Calculated properties

compound	symmetry	case	theory	theoretical minimum direct band gap [eV]
InGaAsSb	P2221	(110) surface, 17.3 Å film	optPBE-vdW	0.338
Bi3AsS3	P21/m	-	DFT-HSE06	0.957